Simulation summary

Within HSE06 hybrid DFT, orthorhombic BaCaCd₄As₄ (Cmmm, No. 65) is found to have a calculated band gap of 0.2 eV. Within rMS-RPBEl, SrMgYTaO6 (F-43m) (on the lattice of BaMgYTaO6) is found to have a mean electron mass of 0.86 electron masses. Within WC, Mo4HfSiN2 (P-6m2) is found to have a calculated band gap of 0.0 eV. trigonal NaLiNb₂S₄ (P3̄m1, No. 164) was studied in PET-OMat-S (machine-learned potential), where its lowest optical phonon at the zone centre (negative if imaginary) equals 54.09 cm⁻¹.